Simulation summary

TiFeCoAl in F$\bar{4}$3m
functional: hybrid DFT (HSE06)
computed least direct gap: 1.45 eV

Cu$_2$ZnGeTeSe$_3$ in Cm
functional: hybrid DFT (HSE06)
computed least direct gap: 0.63 eV

Tl$_2$PbO$_4$ in Pnma
functional: hybrid DFT (HSE06)
computed least direct gap: 2.25 eV

rock-salt thallium iodide
functional: hybrid DFT (HSE06)
computed least direct gap: 2.59 eV
expt.: TlI (Cmcm): band gap 2.79 eV